DFT-PBEsol gives Ga₂HgRhSr (space group P4/mmm, no. 123) an average volume per atom of 23 Å3/atom.